Calculated properties

Q: What does HSE06 give for a two-dimensional (2D) nanosheet of ScSbSe₃ (biaxial in-plane strain ε = +0.8%)?
A: The calculated minimum vertical band gap is 1.841 eV.

Q: What does PBEsol give for MnPd₁₁ [#71] (NSP calculation)?
A: The a-axis length is 3.834 Å, the length of lattice vector b is 7.685 Å, the c-axis lattice parameter is 11.58 Å, the mass density is 11.93 g/cm^3 and the average distance from each atom to its closest neighbor is 2.674 Å.

Task: estimate the PBEsol result for MnFeGe [#59] ((001) biaxial strain, ε = +0.8%).
Answer: strain energy 1.240 meV atom⁻¹ and average in-plane stress (tensile positive) 2.156 GPa

Task: estimate the r²SCAN+rVV10 result for SnPb₇Se₄Te₄ [#6] ((010) biaxial strain, ε = -0.8%).
Answer: volume 31.0 Å³ per atom

Q: What does r²SCAN+D3(BJ) give for CCl3F3Si [C2/m] (at 3 GPa)?
A: The calculated minimum vertical band gap is 6.653 eV.

Q: What does BLYP give for Ca₂MgAu₄Ga₃ [#115]?
A: The D(E) averaged from about 0.2 eV below to about 0.2 eV above EF is 0.468 states/eV per atom.

Task: estimate the r2SCAN result for ScGaAl2O6 [P-3m1].
Answer: hole effective mass (harmonic mean over directions) 0.914 m₀

Task: estimate the PBEsol+SOC result for Co₃CuNi₄ [#123].
Answer: net magnetization 0.90 μ_B/atom

Q: What does HSE06 give for Ca2NiO3F [P4/nmm] (on the lattice of Sr2NiO3F) (remark: doubtful)?
A: The calculated band-gap energy is 0.34 eV.

Q: What does MACE-MPA-0 (machine-learned potential) give for Cs3Li3As2 [R-3m]?
A: The volume is 34.7 Å³ per atom.

Q: What does PBEsol give for Mn₈Ge [#139] ((001) biaxial strain, ε = -0.8%)?
A: The D(E) averaged from about 0.2 eV below to about 0.2 eV above EF is 1.225 states/eV per atom, the strain energy is 1.342 meV atom⁻¹ and the average in-plane stress (tensile positive) is -2.435 GPa.

Q: What does r²SCAN+D4 give for C₆H₉GaF₃NO [#14]?
A: The calculated band-gap energy is 3.93 eV.

Q: What does rev-vdW-DF2+SOC give for VSnS₂Se₂ [#164] (lattice fixed to that of NbSnS₂Se₂)?
A: The D(E) averaged from about 0.2 eV below to about 0.2 eV above EF is 0.306 states/eV per atom, the maximum local spin moment is 1.174 μB and the maximum magnitude of the site-projected orbital moment is 0.013 μB.

Q: What does PBEsol give for CrPt₇ [#225]?
A: The D(E) averaged from about 0.2 eV below to about 0.2 eV above EF is 1.471 states/eV per atom, the G_Hill is 82.90 GPa, the Hill-averaged Young's modulus is 225.7 GPa, the C11 is 354.6 GPa, the C12 is 228.5 GPa and the C44 is 99.58 GPa.

Task: estimate the r2SCAN result for Al₃NO₇ [#160].
Answer: C33 250.9 GPa, C44 67.55 GPa, Hill-averaged Poisson ratio 0.281, speed of sound (longitudinal, polycrystalline) 8.755 km s⁻¹, polycrystalline shear wave velocity 4.834 km s⁻¹ and Debye characteristic temperature from elastic data 738.5 K

Task: estimate the SevenNet-0 (machine-learned potential) result for Mo₄Ru₃Co [#139].
Answer: wavenumber of the lowest-lying optical phonon at the Brillouin zone centre (negative if imaginary) 14.63 1/cm